Calculated properties

Ru(cyclo[C(CH2)CHCHCHCH])(MeCp) adsorbed on Ru(0001) was studied in rev-vdW-DF2, where its minimum Ru(ads)-Ru(surf) bond distance equals 2.56 Å, its shortest interfacial C–Ru bond, adsorbate C to surface Ru equals 2.14 Å, its max. C-C bond length (adsorbate) equals 1.50 Å, its largest Ru-C bond length inside the adsorbate equals 2.32 Å, its intramolecular Ru–H bond length of the adsorbed species equals 1.85 Å and its intramolecular C–H bond length of the adsorbed species equals 1.16 Å.